First-principles data

Within r²SCAN, an Mo atom inserted into amorphous Ru80P20 (geometry-optimized from the largest cavities, site average) (remark: this method missed its lab check; a learned potential made the glass; single hops understate the barrier to diffusion) is found to have a barrier of the easiest single hop of 1.47 eV.
Hf on C's site in 3C-SiC [F-43m] (charge +2, Hf relaxed off the site, like an interstitial beside a vacancy, no free-carrier scattering, 1e20 defects/cm³) was studied in HSE06 (partly with r2SCAN force constants) + T-matrix and Boltzmann transport (remark: the same calculation in r2SCAN missed its lab check on dopants that give free carriers; the defect's scattering is probably a little low; may not be converged in the phonon mesh; from a small supercell, whose images affect the defect strongly), where its lattice thermal conductivity at 300 K (with only the defect's force-constant change) equals 201 W/(m K).
the gas-phase dissociation GaMe(NiPr2)⁺ → Ga(NiPr2)⁺ + CH3 was studied in ωB97M-V//ωB97X-D3(BJ) (remark: not checked against measurements), where its dissociation energy at 0 K equals 2.68 eV.
Within r2SCAN-D4//ωB97X-D3(BJ), the gas-phase ion-pair formation e⁻ + RuCp(allyl)(CO) → RuCp(allyl)⁻ + CO⁺ + e⁻ (remark: not checked against measurements) is found to have a thermochemical threshold energy at 0 K of 15.49 eV.
gaseous ReO(OH)⁻ (doublet, anion of: hydroxooxorhenium) was studied in r2SCAN-D4//ωB97X-D3(BJ), where its electronic energy of the quartet relative to the doublet equals 0.59 eV.
Within B3LYP-D4/C-PCM, the Si-N bond-breaking reaction in wet etching of silicon nitride by aqueous HF plus H3O⁺ (cluster model SiF3-NHSi(OH)3) (3 more waters included explicitly, 1 mol dm⁻³ etchant with its components already associated, proceeds associatively) (remark: this method missed its lab check; ωB97M-V's Si-N barriers are far below those from measured etch rates) is found to have a Gibbs energy rise at 25 °C (between the two points that set ωB97M-V's barrier) of 29.8 kJ/mol.
MoO2Cl2 on a clean silicon (100) surface, p(2×2) reconstruction with asymmetric (buckled) dimers (coverage 0.85 per nm², reacted: split into MoO2Cl (on Si) and Cl (on Si), 1 Mo-Cl bond opened) was studied in rev-vdW-DF2//r2SCAN+rVV10 (remark: the same calculation in r2SCAN+rVV10 missed its lab check; other products may be lower), where its reactive adsorption energy from the gas (negative if exothermic) equals -3.34 eV.
HfO2:La,Nb (6.25 and 6.25 cat%, respectively) in the monoclinic P21/c phase (zero external stress, random alloy modelled by one Hf28La2Nb2O64 SQS) was studied in r2SCAN+rVV10, where its monoclinic angle equals 98.8 degrees and its volume per cation site equals 34.86 Å³.